Calculated properties

| Formula | System | Method | Remark | Vertical transition level relative to the valence band maximum of GaAs, q = -1 → -2 [eV] | Structural relaxation energy after vertical charging, q = -1 to q = -2 [eV] | Vertical transition level relative to the valence band maximum of GaAs, q = -2 → -1 [eV] | Structural relaxation energy after vertical charging, q = -2 to q = -1 [eV] | ΔQ between the relaxed geometries of charge states -1 and -2 [amu^½ Å] |
|---|---|---|---|---|---|---|---|---|
| gallium occupying an arsenic lattice site near the interface of Al2O3 on As-terminated GaAs(001) | 9.4 Å into the GaAs from interface 2, the lower As-terminated (001) face of GaAs against Al2O3, at a site bonded to 4 Ga | HSE06 hybrid DFT | one site in one model; not converged with the cell's size; this method missed its lab check | 0.96 | 0.23 | 0.53 | 0.21 | 2.4 |